Computed values

formula & case & functional & remark & stable charge state q at E$_F$ = E$_V$ (amorphous ZrO$_2$) [e] & thermodynamically stable charge state for E$_F$ at the a-ZrO$_2$ CBM [e] \\
\hline
oxygen vacancy with incorporated fluorine near the interface between amorphous ZrO$_2$ and the amorphous Al$_2$O$_3$ beneath it & z = 0.1 Å into amorphous Al$_2$O$_3$, with z = 0 at interface 1 & r2SCAN & one site in one model; shallow levels aren't counted; the defect moves or rebonds away from this site; includes a wider rearrangement of the stack & 1 & -1 \\